With r2SCAN+rVV10, we obtain for anatase TiO2 co-doped with 2 Ga on Ti and 2 Cl on O sites per 8 formula units (most stable configuration found, fully relaxed cell) (remark: this method missed its lab check; the anatase cell is probably only metastable; these methods wrongly put other TiO2 phases below rutile) an energy relative to the rutile phase of 11.2 meV per formula unit.
Calculations on brookite TiO2 with 1 Al for Ti and 1 Ta for Ti in 8 formula units (most stable configuration found, fully relaxed cell) with DFT (PBEsol) (remark: the same calculation in r2SCAN+rVV10 missed its lab check; these methods wrongly put other TiO2 phases below rutile; the brookite cell's phonons weren't tested) yield an energy relative to the rutile phase of -36.9 meV per formula unit.